When CrCu2Se4 (#121) (300 K) is calculated with r2SCAN+rVV10, the median speed (heat carriers along the worst direction) is 1.1 km/s and the median lifetime (heat carriers along the worst direction) is 39 ps.
We ran r2SCAN+SOC on hole carriers in Ga2TeS2 (#109) and found that its highest power factor over relaxation time (300 K) is 15 ×10¹⁰ W/(m K² s), its highest power factor over relaxation time (600 K) is 20 ×10¹⁰ W/(m K² s) and its highest power factor over relaxation time (900 K) is 23 ×10¹⁰ W/(m K² s).